Bi2Ge5Te8 (P-3m1): theory against experiment

Density
- calculated, r2SCAN+rVV10: 6.86 g/cm³
- experiment: 6.936 g/cm³ (trigonal, X-ray density)